crystal	space group	system	functional	remark	result	lab value
MoSe6W	Cmmm, #65	-	AM05	-	near-Fermi-level density of states (DOS, window half-width ≈ 0.4 eV) 0.788 states/eV per atom	-
B2 HgMn	-	-	DFT-PBEsol	-	near-Fermi-level density of states (DOS, window half-width ≈ 0.4 eV) 0.588 states/eV per atom; largest local magnetic moment (spin contribution) 3.545 μB	ordered moment 3.9 μB (for Mn, neutron diffraction)
Mo3SnS8	Pmm2	-	GFN1-xTB (tight binding)	doubtful: it relaxed to a cell whose proportions differ from the given one's by over 8%	near-Fermi-level density of states (DOS, window half-width ≈ 0.4 eV) 0.178 states/eV per atom	-
MnP-type FeAs	Pnma	-	rSCAN	-	near-Fermi-level density of states (DOS, window half-width ≈ 0.4 eV) 0.217 states/eV per atom; largest local magnetic moment (spin contribution) 1.662 μB	ordered moment 0.51 μB (MnP type, for Fe, double helix)
AlB6N6P	Fmm2	-	PBE+D3(BJ)	-	near-Fermi-level density of states (DOS, window half-width ≈ 0.4 eV) 0.055 states/eV per atom	-
HfTi2W3N6	P3m1	-	rev-vdW-DF2	-	near-Fermi-level density of states (DOS, window half-width ≈ 0.4 eV) 0.379 states/eV per atom	-
CFe4	Pm-3m, #221	spin polarization neglected	DFT-PBE	-	near-Fermi-level density of states (DOS, window half-width ≈ 0.4 eV) 2.064 states/eV per atom; energy difference E − E(FM start) 313.0 meV per Fe atom	-
Al2As3Cr6GaMg	P-6m2, #187	+1% biaxial (0001) strain at constant perpendicular cell length	DFT-PBE	-	near-Fermi-level density of states (DOS, window half-width ≈ 0.4 eV) 0.748 states/eV per atom; elastic strain energy 3.213 meV atom⁻¹; half-trace of the in-plane stress tensor (compression negative) 3.648 GPa	-
As3Ni	Im-3, #204	cell parameters taken from NiP3	DFT-PBEsol	-	near-Fermi-level density of states (DOS, window half-width ≈ 0.4 eV) 0.422 states/eV per atom	-
N7NbTi4Zr2	R-3m, #166	(0001) plane strained biaxially by +1.5%	WC	-	near-Fermi-level density of states (DOS, window half-width ≈ 0.4 eV) 0.412 states/eV per atom	-
Mo2RuN3	Cmc21	-	DFT-PBEsol	-	near-Fermi-level density of states (DOS, window half-width ≈ 0.4 eV) 0.518 states/eV per atom	-
La3FeAl2O9	P4/mmm	-	DFT-PBEsol	-	near-Fermi-level density of states (DOS, window half-width ≈ 0.4 eV) 0.185 states/eV per atom; near-E_F spin polarization -59.02 %	-
Cl9CsW3	P-3, #147	(0001) plane strained biaxially by +1.6%	TPSS	doubtful: the average over energy may be far from the value at the Fermi level itself, and can even change the other way	near-Fermi-level density of states (DOS, window half-width ≈ 0.4 eV) 0.399 states/eV per atom	-
NbO8Si2Zr	P1, #1	-	DFT-PBEsol	doubtful	near-Fermi-level density of states (DOS, window half-width ≈ 0.4 eV) 0.336 states/eV per atom	-
Mo2Se8TiW	Pmm2, #25	-	optB88-vdW	-	near-Fermi-level density of states (DOS, window half-width ≈ 0.4 eV) 0.355 states/eV per atom	-
CoMnP	Pnma, #62	(001) plane strained biaxially by -2.25%	DFT-PBE	-	near-Fermi-level density of states (DOS, window half-width ≈ 0.4 eV) 0.511 states/eV per atom; near-E_F spin polarization -17.63 %; largest local magnetic moment (spin contribution) 2.626 μB; half-trace of the in-plane stress tensor (compression negative) -8.405 GPa	-
CNZr2	Pmmn, #59	-	DFT (r2SCAN)	-	near-Fermi-level density of states (DOS, window half-width ≈ 0.4 eV) 0.367 states/eV per atom; relative energy vs. Pm ordering 4.940 meV atom⁻¹	-
IrPtCu9Al	Imm2	-3% biaxial strain in the (001) plane	PW91	-	near-Fermi-level density of states (DOS, window half-width ≈ 0.4 eV) 0.381 states/eV per atom	-
Nb2O8TaV	Pm, #6	shear strain of +6.75% between the [010] and [100] directions	DFT-PBEsol	-	near-Fermi-level density of states (DOS, window half-width ≈ 0.4 eV) 0.479 states/eV per atom; near-E_F spin polarization 33.20 %; largest local magnetic moment (spin contribution) 1.768 μB; elastic strain energy 14.88 meV atom⁻¹; stress in shear 6.184 GPa	-
HfZrAlN3	P3m1	on the lattice of HfZrCrN3	BLYP	-	near-Fermi-level density of states (DOS, window half-width ≈ 0.4 eV) 0.193 states/eV per atom	-
HfNbO8Ti2	Cm, #8	+1.6% biaxial (100) strain at constant perpendicular cell length	DFT (r2SCAN)	doubtful	near-Fermi-level density of states (DOS, window half-width ≈ 0.4 eV) 0.287 states/eV per atom	-
Mn2AuGa	P4/mmm	-	DFT-PBE	-	near-Fermi-level density of states (DOS, window half-width ≈ 0.4 eV) 0.595 states/eV per atom; largest local magnetic moment (spin contribution) 3.513 μB	-
Mo3W5N8	C2/m	-2.4% uniaxial strain along [001]	TPSS	-	near-Fermi-level density of states (DOS, window half-width ≈ 0.4 eV) 0.404 states/eV per atom; elastic strain energy 12.84 meV atom⁻¹; tension-positive uniaxial stress -16.55 GPa	-
Hf2N3V	P2_1/m, #11	FM ordering	DFT-PBEsol	-	near-Fermi-level density of states (DOS, window half-width ≈ 0.4 eV) 0.446 states/eV per atom; near-E_F spin polarization 15.04 %; largest local magnetic moment (spin contribution) 0.933 μB	-